orthorhombic lead zirconate titanate 50/50 (Pb<sub>2</sub>ZrTiO<sub>6</sub>) (No. 25), under biaxial strain of +1% in the (010) plane; hybrid DFT (HSE06) (remark: doubtful: the step to a band edge, which was taken from another method's bands, may not hold here); theoretical E<sub>gap</sub> 3.61 eV
tetragonal Si5 Sn1 (No. 119); DFT-PBE; theoretical E<sub>gap</sub> 0.27 eV
zincblende zinc monosulfide (No. 216), shear strain of +1.2% between the [001] and [110] directions; GW (G0W0 from PBE); theoretical E<sub>gap</sub> 3.34 eV; vs experiment: unstrained ZnS (β, F-43m): band gap = 3.6 eV (0 K)
tetragonal Nb1 O8 Sc1 Si2 (No. 119); hybrid DFT (HSE06); theoretical E<sub>gap</sub> 4.41 eV